DFT results

PBE0-D3(BJ)//ωB97X-D3(BJ) gives gas-phase Ir(CO)(NH3) fragmentation yielding Ir(CO) and NH3 (remark: not checked against measurements) a dissociation energy at 0 K of 1.80 eV.

r2SCAN+rVV10//rev-vdW-DF2 predicts that the elementary step HCN* + * → CN* + H* on Mo3Si(110) with Si termination (remark: the same calculation in rev-vdW-DF2 missed its lab check) has an intrinsic activation energy of the surface step, from the adsorbed reactant of 1.07 eV and an E_a,app (from the gas-phase reactant) of -0.52 eV.

B2GP-PLYP-D3(BJ)//ωB97X-D3(BJ) predicts that the dissociation of an isolated TeO2Br2 molecule into TeOBr2 and O⁻ upon capture of a free electron (remark: not checked against measurements) has a thermochemical threshold at 0 K of 0.61 eV.

ωB97M-V//ωB97X-D3(BJ) predicts that dissociative electron attachment to gas-phase MoH(CO)4 producing MoH(CO)3⁻ and CO (remark: not checked against measurements) has a thermochemical threshold at 0 K of -1.37 eV.

PBEsol on HSE06 geometries gives N on O's site next to interstitial Cu in alpha-quartz SiO2 in P3221 (charge +2, spin 1, about C1 symmetry, nucleus: Si with 3 O at 1.57 to 1.64 Å and 1 N at 1.77 Å, 1.77 Å from the atom with the most spin, mean of 2 alike) a Voronoi spin population of the atom of 0.001 electrons.

DFT (r2SCAN) predicts that the Al-H pair (Al_{Si}–H_{i}) in Si (net charge 0 e) (remark: such values missed their lab check; one k-point can split like atoms by about 0.3 eV; the frozen core may make Si's shifts 10 to 20% too large) has an initial-state Si 2p core-level binding energy shift relative to the pristine crystal for an atom 2.3 Å from the defect center of 0.43 eV, an initial-state Si 2p core-level binding energy shift relative to the pristine crystal for an atom 2.5 Å from the defect center of -0.47 eV, an average change in silicon 2p binding energy from its perfect-crystal value for 2 atoms 2.8 Å from the defect center (initial-state approximation) of -0.47 eV, an average change in silicon 2p binding energy from its perfect-crystal value for 2 atoms 3.6 Å from the defect center (initial-state approximation) of 0.05 eV, a Si 2p BE(defective) − BE(pristine), initial state only, 2-atom mean for the lower-valued of 2 kinds of site at 3.7 Å from the defect centre of -0.02 eV and an initial-state Si 2p core-level binding energy shift relative to the pristine crystal for an atom 3.7 Å from the defect center (higher value of 2 inequivalent site types at that distance) of 0.17 eV.

rev-vdW-DF2 on r2SCAN+rVV10 geometries predicts that the reaction Si-O + H2 → Si-H + H-O of one molecule with one Si-O bond in OSG network (SiCOH) of composition Si22C22O33H66 with as many CH3 groups as silicon atoms (for one 1.64 Å Si–O bond selected for low transition-state energy, attacked Si coordinated by 2 O and 2 C, leaving O by 2 Si, Si–O–Si angle 137°) (remark: not checked against measurements; the glass is a bond-switching model) has a ΔE(free molecule + empty glass → pre-reaction complex) of -0.02 eV.

r2SCAN+rVV10 predicts that the band of the C-O stretch of CO bonded to Mo (the higher in wavenumber of 2 such; one mode per cell) at the reacting site after the step Mo(CO)6 → Mo(CO)5* + CO on β-Si3N4(0001) with 6.0 NH2/nm² and 6.0 NH/nm² (simulation cell of 1.5 nm²) (remark: such values missed their lab check in r2SCAN+rVV10; the product may have lower forms) has an ω_harm of 2125 cm⁻¹ and a harmonic band position after H → D exchange of 2125 cm⁻¹.

PBEsol on r2SCAN+rVV10 geometries predicts that an unsupported (100) nanosheet comprising 6 cationic layers of orthorhombic Pca21-HfO2 (polarization axis c, 1×2 in-plane supercell, no surface passivation, 2 Hf replaced by Y plus 1 O vacancy per 51 Å², substitution in the cation layer nearest the surface) (remark: not checked against measurements; the doped film is only metastable) has a doping reaction energy (reactant: bixbyite Y2O3, by-product: monoclinic HfO2) of 0.089 eV per Y and a doping-induced shift of the dopant-side vacuum level relative to the far-side vacuum level of -1.15 eV.

rev-vdW-DF2//r2SCAN+rVV10 predicts that CF2 adsorbed on bare wurtzite-phase ZnO(10-10) (adsorbed without dissociation, 0.75/nm²) (remark: not checked against measurements; a bond of the surface opens) has a binding energy to the surface (negative if bound) of -2.23 eV.

r2SCAN + a Boltzmann size-effect model gives hexagonal Zr4Al3 intermetallic in P6/mmm (single-crystalline, (10-10) top surface, in-plane current with I ⟂ [0001], specularity parameter p = 0 at all surfaces) (remark: not checked against measurements; its bulk resistivity comes from a calculation that missed its lab check) a ρ_film (5 nm, 295 K) of 54.3 μΩ cm, a ρ_film (10 nm, 295 K) of 42.2 μΩ cm and a ρ_film (20 nm, 295 K) of 35.7 μΩ cm.

hybrid DFT (HSE06) predicts that Al at the Ta position in B-Ta2O5 in C2/c (remark: a charge may not be stable; the host's gap is unsure) has an acceptor ionization energy (-/0) of 1.19 eV, an acceptor level (-/0) below E_c of 3.57 eV, a double acceptor level (2-/-) above E_v of 1.26 eV and a double acceptor level (2-/-) below E_c of 3.50 eV.

DFT (r2SCAN) gives an O atom (bonded to 1 In, 1 Ga and 1 Zn; 3.32 Å from the defect) at an O vacancy (charge 0; the missing O was bonded to 3 In and 1 Zn; nearest metals In at 1.5 Å, In at 2.0 Å, Zn at 2.8 Å, In at 2.8 Å and In at 3.3 Å) in InGaZnO4 in a low-density amorphous state at 5.24 g/cm³ (remark: not checked against measurements; a learned potential made the glass; with the core hole its sign may differ) an initial-state chemical shift of the O 1s binding energy from its mean in the defect-free film of -0.36 eV and an initial-state ΔBE(O 1s) vs. the same atom without the defect of -0.01 eV.

HSE06-D3(BJ)//r2SCAN+rVV10 predicts that the ligand transfer O* + CCl4 → O-CCl3* + Cl*, which hands Cl to a top Sn atom (originally bonded to 5 O) on (110)-oriented rutile SnO2 with a bare surface (cell area 1.29 nm²) (remark: not checked against measurements; sensitive to the slab's thickness; the saddle covers only part of the step; the saddle may be that of another motion) has an E_a from the adsorbed state of 0.65 eV, a transition-state energy vs. reactants at infinite separation of -0.28 eV and an overall barrier (largest rise from any state to a later one) of 0.65 eV.

PBE0-D3(BJ)/SMD//B3LYP-D4 predicts that the reaction H2O2 + W(O)2(OH)(OW(O)2(OH)) → W(O)2(OH)2 + W(O)2(OH)(OOH) in aqueous solution (un-ionized molecules at 1 M in pure water, without explicit solvation) (remark: checked against only a few measurements) has a Δ_rG(25 °C) of 21.1 kJ/mol.

scalar-relativistic PBE0 predicts that a neutral Y atom interacting with a neutral Lu atom in vacuum (energies in the center-of-mass system, collision at zero impact parameter, lowest state found) (remark: not checked against measurements) has a r_min(E = 1 eV) of 2.163 Å, a r_min(E = 3 eV) of 1.977 Å, a r_min(E = 10 eV) of 1.727 Å, a r_min(E = 30 eV) of 1.463 Å, a r_min(E = 100 eV) of 1.176 Å and a r_min(E = 300 eV) of 0.931 Å.

DFT (r2SCAN) predicts that an O vacancy holding one H in amorphous In-Ga-Zn oxide (In:Ga:Zn = 1:4:1) (charge +1, with H bonded to Ga at 1.67 Å, Ga at 1.71 Å, and 2.59 Å from the nearest O) (remark: a learned potential made the glass; this method's wavenumbers just missed their lab check) has an ω_max of H (harmonic) of 1667 cm⁻¹ and a H Bader charge of -0.44 e.

HSE06 on r2SCAN+rVV10 geometries predicts that w-AlN:B with B at 8.33% of cation sites ((0001) film, 0% biaxial strain, Al44B4N48 SQS cell, homogeneous polarization switching via the h-BN-like structure) (remark: not checked against measurements) has a ΔE_sw (switching barrier) of 395.6 meV per formula unit.

DD-PBE0 on r2SCAN geometries predicts that an excess Na atom in non-crystalline La2O3 (charge state +1, E_F at midgap, averaged over the lowest-energy site of each cell) (remark: not checked against measurements; a learned potential made the glass; the glass settled further in some cells) has a formation energy with μ_Na set to the energy of an isolated Na atom of -2.48 eV.

r2SCAN+rVV10 gives polar orthorhombic (Pca21) HfO2 with Cd on 6.25% of the cation sites and compensating vacancies on 3.12% of the O sites (cell and ions relaxed to zero stress, single Hf30Cd2O62 SQS cell) (remark: not checked against measurements) a mean high-frequency relative permittivity of 4.69.

optB88-vdW//rev-vdW-DF2 gives Al(N(CH3)2)(acac) adsorbed on Al/Sc-terminated Al3Sc(111) (acac: acetylacetonate) (remark: the same calculation in rev-vdW-DF2 missed its lab check) a formation energy (reference states: Al(s), CH4(g), H2O(g), NH3(g), H2(g)) of 3.15 eV.

rev-vdW-DF2//r2SCAN+rVV10 gives the reaction O-H* + Zr(NMe2)4 → O-Zr(NMe2)3* + HNMe2 (Zr(NMe2)4 = tetrakis(dimethylamido)zirconium) at a full inhibitor layer of (dimethylamino)trimethylsilane (bound by SiMe3(NMe2) + H* → SiC3H9* + C2H7N; 3.0 per nm²), less one molecule per cell, on hydroxylated monoclinic ZrO2(-111), with 4.5 bridging OH per nm² (1.33 nm² cell) (remark: not checked against measurements) a reaction energy before product desorption, relative to the separated reactants of -1.43 eV and a net reaction energy with reactants and products at infinite separation of -0.81 eV.

PBE0-D3(BJ)//ωB97X-D3(BJ) predicts that the pre-reactive complex of MoOF4 and N2H4 in their gas-phase addition to form Mo(NH2NH)(OH)F4 (total electron spin 0) (remark: not checked against measurements) has a ΔH_298 with respect to the isolated reactants of -64.7 kJ/mol.

rev-vdW-DF2 predicts that the step in which adsorbed IrCl(CO)3 and adsorbed H react to give adsorbed Ir(CO)3 and adsorbed HCl on Ir(111) has a d_TS(Ir-Cl), breaking bond of 3.61 Å, a Cl···H distance in the TS geometry (bond making) of 1.36 Å, a magnitude of the TS imaginary frequency with the slab atoms held fixed of 77 cm⁻¹, a net charge on the adsorbate at the saddle point (Bader partitioning) of -0.22 e and a ΔE_ZPE‡ for the forward reaction of -0.06 eV.